First-principles data

According to DD-PBE0 on HSE06 geometries, a substitutional Na impurity at the Ga site in GaN (charge +1, spin 3/2, about C3v symmetry, nucleus: N with 3 Ga at 1.94 to 1.96 Å and 1 Na at 2.23 Å, with the most spin, mean of 3 alike) has an a_iso(¹⁴N) of 7.26 MHz, a ¹⁴N dipolar HFCC A_dip (A∥ = A_iso + 2A_dip) of 11.1 MHz, a ¹⁴N NQCC of 3.54 MHz and a local spin population from Voronoi analysis of 0.706 electrons.

According to RPBE//rev-vdW-DF2, the reaction Ti(N(CH3)2)Cl2* → TiCl2* + N(CH3)2* on Si/Ti-terminated C54-TiSi2(131) (axes a < b < c) has a forward barrier E_a,fwd, referenced to the adsorbed reactant of 1.25 eV.

According to PBE0-D3(BJ)//ωB97X-D3(BJ), the gas-phase electron-impact dissociative ionization C5F10O + e⁻ → F⁺ + CF3C(O)C(CF3)2 + 2e⁻ (parent molecule: perfluoro(3-methyl-2-butanone)) has a thermodynamic threshold (T = 0 K) of 21.66 eV.

According to r²SCAN + Boltzmann transport with a constant mean free path, ScBe5 (space group P6/mmm) (r2SCAN structure) (remark: not checked against measurements) has an orbital MR (B ⊥ I, Bλ = 100 T nm, three-axis average) of 1.6 %, an orbital MR (B ⊥ I, Bλ = 1000 T nm, three-axis average) of 34 %, a longitudinal orbital magnetoresistance Δρ/ρ at Bℓ = 100 T nm, averaged over three axes of 0.64 % and a longitudinal orbital magnetoresistance Δρ/ρ at Bℓ = 1000 T nm, averaged over three axes of 14 %.